Computed values

η-Ni3Ti (space group P63/mmc) by r²SCAN+D4 → lattice constant a 5.040 Å, lattice constant c 8.216 Å; vs experiment: a = 5.11, c = 8.33 Å (DO24)